{"formula": "Mg2Pd3O8", "sg": "P63mc", "case": "Cu substituting for Pd, 1 in 6", "xc": "PBE+U", "remark": "doubtful", "total spin moment m_s of the cell [μ_B]": 0.999, "largest atomic spin magnetic moment [μ_B]": 0.343}
{"formula": "MgSn", "case": "film, in (100) orientation,, around 11 Å in thickness, indices relative to the ordered structure's axes, outermost Mg exchanged for Ag", "xc": "PBE+SOC", "work function φ [eV]": 4.13}
{"formula": "B1 CaO(110)", "case": "film thickness 3.4 Å", "xc": "PBE+D3(BJ)", "CBM depth below vacuum [eV]": 1.51, "lab value": "CaO (Fm-3m): electron affinity 1 eV"}
{"formula": "tetragonal Ge5SiN8", "sg": "I-4", "case": "neutral missing germanium atom (site 1 of 2), 28-site supercell", "xc": "PBEsol", "calculated max. energy gap near E_F [eV]": 1.500, "calculated E_LUMO − E_HOMO [eV]": 0.000}
{"formula": "cubic CoGe", "case": "neutral missing germanium atom, 32-site supercell", "xc": "mBJ", "total spin moment m_s of the cell [μ_B]": 12.01, "largest atomic spin magnetic moment [μ_B]": 1.077}
{"formula": "sinoite (Si2N2O)", "case": "(010) surface, film thickness 5.5 Å", "xc": "SevenNet-l3i5 (machine-learned potential)", "γ_surf [J m⁻²]": 2.07}
{"formula": "orthorhombic TaW", "sg": "Cmmm", "case": "molybdenum dopant on a tungsten site, x_Mo = 6.25%", "xc": "LAK", "electronic density of states near the Fermi level (within about 0.4 eV) [states/eV per atom]": 0.692}
{"formula": "monoclinic YNbO4", "sg": "P2/c", "case": "calcium dopant on an yttrium site, 1 of 4 replaced", "xc": "PET-MAD-S 1.6+D3(BJ) (machine-learned potential)", "substitution energy E_sub [eV]": 4.15}
{"formula": "orthorhombic WMoGeSi3(010)", "sg": "Amm2", "case": "film thickness 9.1 Å", "xc": "r²SCAN", "work function φ [eV]": 4.28}
{"formula": "rhombohedral SnGeSeTe(11-20)", "sg": "R3m", "case": "film thickness 6.3 Å", "xc": "HSE06@PBE", "CBM depth below vacuum [eV]": 4.05}
{"formula": "trigonal PtSeTe", "sg": "P3m1", "case": "neutral platinum-on-tellurium antisite defect, 27-atom supercell, referenced to the pure elements", "xc": "PBEsol", "remark": "doubtful: it includes the strain energy of another functional's geometry", "energy of formation [eV]": 1.25}
{"formula": "KHgSb", "sg": "P63/mmc", "xc": "LAK", "calculated E_LUMO − E_HOMO [eV]": 0.000}